DFT results

Compound & Space group & Theory & Energy width of the hyperbolic regime [eV] & CIELAB chroma & L* colour parameter & a* & Colour coordinate b* & Smallest eigenvalue of the plasma frequency tensor [eV] \\
\hline
PdAlGe & Amm2 & r2SCAN meta-GGA & 0.00 & 2 & 87 & 0.00 & 2 & 3.44 \\
Ca$_3$Ta$_2$N$_4$ & P-3m1 & r2SCAN meta-GGA & 0.94 & 10 & 69 & 1 & 10 & 1.29 \\
Zr$_2$CN & Fd-3m & r2SCAN meta-GGA & 0.00 & 24 & 52 & 24 & -4 & 6.27 \\
rock-salt ThGe & - & r2SCAN meta-GGA & 0.00 & 4 & 70 & 1 & -3 & 1.70 \\